Calculated properties

When Y2SeO6 in #121 (-3% biaxial strain in (110), no Poisson relaxation) is calculated with PBEsol, the strain energy is 27.03 meV/atom and the mean in-plane stress (negative in compression) is -11.31 GPa.

We ran PET-OMat-S (machine-learned potential) on Nb2CrFe3 in P63/mmc (+2.4% uniaxial strain along [0001]) and found that its strain energy is 4.258 meV/atom and its uniaxial stress σ (positive in tension) is 4.097 GPa.

We ran PET-MAD-S 1.6 (machine-learned potential) on La3Li2Sn2 in #71 (+2.4% biaxial strain parallel to (001)) and found that its strain energy is 9.096 meV/atom and its mean in-plane stress (negative in compression) is 2.015 GPa.

We ran rVV10 on C2Cl4N3P in Cmcm (-1.5% biaxial strain in the (010) plane) and found that its strain energy is 0.749 meV/atom and its mean in-plane stress (negative in compression) is -0.446 GPa.

We ran r2SCAN on chalcopyrite CdGeP2 (+4.5% biaxial strain in (001), no Poisson relaxation) and found that its strain energy is 41.79 meV/atom and its mean in-plane stress (negative in compression) is 6.081 GPa.

We ran r2SCAN+D3(BJ) on Pt5PdS12 in #12 (+1.6% uniaxial deformation along [100], cell otherwise fixed) and found that its strain energy is 2.711 meV/atom and its uniaxial stress σ (positive in tension) is 2.929 GPa.

We ran LDA on Cs2U2O7 in #12 (+1.5% biaxial strain parallel to (001)) and found that its strain energy is 5.366 meV/atom and its mean in-plane stress (negative in compression) is 3.010 GPa.

When Ni3CuAl2 in P3m1 (+2.4% biaxial strain in the (11-20) plane, other dimensions held) is calculated with r2SCAN (remark: doubtful), the strain energy is 15.74 meV/atom.

When BaSrZr2O6 in Imm2 (-1% uniaxial strain along [100]) is calculated with rigid-ion Morse (force field), the strain energy is 1.041 meV/atom and the uniaxial stress σ (positive in tension) is -2.299 GPa.

When SnGe4SiN8 in #6 (sheared by +5.4% between the [100] and [010] axes) is calculated with r2SCAN, the strain energy is 6.180 meV/atom and the τ_shear is 2.841 GPa.

When Mg4TiSnO8 in #2 (-1.5% biaxial strain in (001), no Poisson relaxation) is calculated with PET-OMat-S (machine-learned potential), the strain energy is 5.508 meV/atom and the mean in-plane stress (negative in compression) is -4.870 GPa.

We ran MACE-MPA-0 (machine-learned potential) on alpha-NiMoO4 (+0.8% biaxial strain parallel to (001)) and found that its strain energy is 0.808 meV/atom and its mean in-plane stress (negative in compression) is 1.278 GPa.

When AgCu8 in P-31m (+1% uniaxial strain along [1-100]) is calculated with r2SCAN, the strain energy is 0.585 meV/atom and the uniaxial stress σ (positive in tension) is 1.606 GPa.

When ilmenite-type ZnSnO3 in #148 (ε_[0001] = -3%, uniaxial) is calculated with CHGNet 0.3.0 (machine-learned potential), the strain energy is 3.235 meV/atom and the uniaxial stress σ (positive in tension) is -2.903 GPa.

We ran PET-OMAD-S (machine-learned potential) on HfNi2Ru4Zn in #38 (-2.25% biaxial strain parallel to (001)) and found that its strain energy is 15.95 meV/atom and its mean in-plane stress (negative in compression) is -8.648 GPa.

When ZrSnSi2O8 in I-4 (-1.5% biaxial strain in the (001) plane) is calculated with MS-B86bl, the strain energy is 6.850 meV/atom and the mean in-plane stress (negative in compression) is -6.927 GPa.

We ran MACE-MPA-0 (machine-learned potential) on orthorhombic tridymite (SiO2) in #20 (+2.4% biaxial strain parallel to (010)) and found that its strain energy is 2.895 meV/atom and its mean in-plane stress (negative in compression) is 1.024 GPa.

When hexagonal Ta2N in #162 (ε_[1-100] = -1.2%, uniaxial) is calculated with PET-MAD-S 1.6 (machine-learned potential), the strain energy is 1.475 meV/atom and the uniaxial stress σ (positive in tension) is -2.991 GPa.

When Sc2FeGa4Sn2 in #139 (+1.5% biaxial strain in (001), no Poisson relaxation) is calculated with MACE-MPA-0 (machine-learned potential), the strain energy is 3.887 meV/atom and the mean in-plane stress (negative in compression) is 2.037 GPa.

We ran PET-OMat-S (machine-learned potential) on Sc3Se2S2 in #12 (ε_[010] = +2%, uniaxial) and found that its strain energy is 2.390 meV/atom and its uniaxial stress σ (positive in tension) is 1.710 GPa.

We ran PET-MAD-S 1.6 (machine-learned potential) on Ta8W in #139 (sheared by +5.4% between the [100] and [001] axes) and found that its strain energy is 8.682 meV/atom and its τ_shear is 2.923 GPa.

When In2Al5P5Sb2 in #160 (ε_[11-20] = -3%, uniaxial) is calculated with PBEsol, the strain energy is 6.506 meV/atom and the uniaxial stress σ (positive in tension) is -2.784 GPa.

We ran PET-OMat-S (machine-learned potential) on orthorhombic Bi2Se3 in #62 (ε_[010] = +1.5%, uniaxial) and found that its strain energy is 1.070 meV/atom and its uniaxial stress σ (positive in tension) is 0.729 GPa.

When BiN2F5 in #71 (-1.5% biaxial strain parallel to (100)) is calculated with PET-OMat-S+D3(BJ) (machine-learned potential), the strain energy is 0.413 meV/atom and the mean in-plane stress (negative in compression) is -0.232 GPa.

When LaPtPdIn2 in #129 (sheared by +0.75% between the [110] and [001] axes) is calculated with PBEsol, the strain energy is 0.119 meV/atom and the τ_shear is 0.214 GPa.

We ran WC on cubic KZnF3 (+1.2% biaxial strain parallel to (110)) and found that its strain energy is 1.123 meV/atom and its mean in-plane stress (negative in compression) is 1.540 GPa.

When AuCu3 in #139 (ε_[001] = +1.5%, uniaxial) is calculated with PET-OMat-S (machine-learned potential), the strain energy is 0.627 meV/atom and the uniaxial stress σ (positive in tension) is 1.030 GPa.

When TiSi2O6 in C2 (+5.4% shear strain between [001] and [010]) is calculated with r2SCAN, the strain energy is 3.069 meV/atom and the τ_shear is 1.313 GPa.

When GaAl4N5 in I-4 (+1% uniaxial strain along [110]) is calculated with PBEsol+D3(BJ), the strain energy is 0.789 meV/atom and the uniaxial stress σ (positive in tension) is 2.414 GPa.

When Zr2NiSbP in #194 (+1.2% biaxial strain parallel to (0001)) is calculated with MACE-MPA-0 (machine-learned potential), the strain energy is 3.248 meV/atom and the mean in-plane stress (negative in compression) is 2.320 GPa.

We ran PET-MAD-S 1.6 (machine-learned potential) on Sn3Sb2Se6 in P-31m (+1.5% shear strain between [11-20] and [0001]) and found that its strain energy is 0.572 meV/atom and its τ_shear is 0.405 GPa.

We ran SevenNet-l3i5 (machine-learned potential) on B2 MnPd in #221 (-2% biaxial strain parallel to (111)) (remark: not the ground state) and found that its strain energy is 8.942 meV/atom and its mean in-plane stress (negative in compression) is -4.738 GPa.